First-principles data

compound; space group; case; method; average DOS within approximately ±0.4 eV of the Fermi level [states/eV per atom]
strontium nickel aluminum germanide (Sr3NiAl3Ge2); P-62m; Sn_Al center, dopant: Sn, 5.56%; r2SCAN; 0.397
SrCaGaSi; Amm2; neutral Si-on-Ga antisite, 28-atom cell; PBEsol; 0.419
tantalum gallium carbide (Ta4GaC3); P6_3/mmc; Si_Ga center, dopant: Si, 16.7%; HSEsol; 0.266
W-Rh compound WRh3; C2/m; W_Rh (q = 0) center (site 2 of 3), simulation box of 32 atoms; HSE06; 0.514